Calculated properties

Crystal, Theory, Energy above hull (E_hull) [meV/atom], Cohesive energy (E_coh) [eV atom⁻¹], Density [g/cm3], Formation energy with SOC [eV atom⁻¹], lab value
antiferroelectric lead magnesium tungstate, r²SCAN, 0.0, 5.34, 9.14, -2.032, Pb2MgWO6 (C2221): density 9190 kg/m³